| Compound | System | Functional | Remark | Result |
|---|---|---|---|---|
| N absorbed interstitially just under the (111) surface of Pt | N coverage of 2.1 atoms/nm², most favorable site 2.15 to 4.3 Å beneath the surface | BEEF-vdW on rescaled rev-vdW-DF2 geometries | the same calculation in rev-vdW-DF2 missed its lab check on pure metals | absorption energy (N taken from gaseous NH3 minus 3/2 H2, negative if exothermic) 2.70 eV; energy relative to N on the surface 1.53 eV |
| S absorbed interstitially just under the (111) surface of Al | S coverage of 2.0 atoms/nm², most favorable site 2.15 to 4.3 Å beneath the surface | BEEF-vdW on rescaled rev-vdW-DF2 geometries | the same calculation in rev-vdW-DF2 missed its lab check on pure metals; a host atom moved far off its site | absorption energy (S taken from gaseous H2S minus H2, negative if exothermic) 1.56 eV; energy relative to S on the surface 3.33 eV |
| subsurface interstitial H under the ferromagnetic Co(0001) surface | H coverage of 2.1 atoms/nm², most favorable site 2.15 to 4.3 Å beneath the surface | rev-vdW-DF2 | this method missed its lab check on pure metals | absorption energy (H taken from gaseous ½ H2, negative if exothermic) 0.11 eV; energy relative to H on the surface 0.67 eV |
| H absorbed interstitially just under the (111) surface of Ir | areal hydrogen concentration 1.7 nm⁻², lowest-energy configuration with the atom in the first 2.15 Å below the surface | r²SCAN+rVV10 on rescaled rev-vdW-DF2 geometries | the same calculation in rev-vdW-DF2 missed its lab check on pure metals | absorption energy (H taken from gaseous ½ H2, negative if exothermic) 1.14 eV; energy relative to H on the surface 1.71 eV |